Computed values

Calculations on rock salt CdS [Fm-3m, cubic] with DFT (r2SCAN) yield an E above hull of 80 meV/atom, a cohesive energy of 2.74 eV per atom and a crystal density of 5.92 g/cm³. As measured, CdS (P63mc) has a cohesive energy of 2.84 eV per atom (heats of formation). As measured, CdS (wurtzite, P63mc) has a density of 4.83 g/cm³.

With DFT (r2SCAN), we obtain for zinc blende CdSe [F-43m, cubic] an isotropic average of the static dielectric tensor of 9.9, a mean polar phonon frequency of 26 meV and a mean phonon frequency of 15 meV. As measured, CdSe (hexagonal, P63mc) has a static permittivity of 10.